DFT results

* interstitial F at the coincidence interface of Al-terminated θ-CuAl2(001) with O-terminated α-quartz SiO2(0001), one solute atom per 1.08 nm², matched at 3:5 surface cells, rotated by 15°, SiO2 strained by 3.5% and -0.4%: PBEsol (remark: not checked against measurements; an idealized interface, with no sites tried inside the SiO2; the partner has distorted) E_seg,min (bulk interstitial reference in CuAl2, negative = bound) -1.78 eV
* interstitial N solute at the symmetric tilt grain boundary of θ-CuAl2 with boundary plane (112) and tilt axis [1-10], areal solute density 1/0.83 nm⁻²: r2SCAN (remark: not checked against measurements) E_seg,min (bulk interstitial reference in CuAl2, negative = bound) 0.06 eV
* interstitial O at the coincidence interface of Al-terminated θ-CuAl2(001) with two sheets of graphene, 1 solute atom/1.08 nm², supercell matching 3:20 surface cells, rotation θ = 15°, ε(graphene) = 3.5%, -0.4%: r2SCAN+rVV10 (remark: not checked against measurements; an idealized interface, with no sites tried inside the graphene) E_seg,min (bulk interstitial reference in CuAl2, negative = bound) -0.52 eV
* interstitial C at the coincidence interface of Al-terminated θ-CuAl2(001) with TiN(001), most stable interstitial configuration, interfacial area of 0.72 nm² per solute, 1:4 surface-cell matching, rotated 0°, strains of 0.3% and 0.3% applied to TiN: r2SCAN (remark: not checked against measurements; an idealized interface, with no sites tried inside the TiN) E_seg relative to a bulk CuAl2 interstitial site (negative = bound) 0.12 eV